the decomposition of chemisorbed or physisorbed SiClF3 to surface-bound SiClF2 and F on Ni/Si-terminated NiSi(111) was studied in harmonic transition-state theory on RPBE//rev-vdW-DF2 (remark: the saddle is mainly another motion than the bond's breaking), where its common logarithm of the rate constant of the back reaction in s⁻¹ per site, at 300 °C and unit coverages equals -4.0 and its log10 of the reaction probability per incident gas molecule at 300 °C equals -13.3.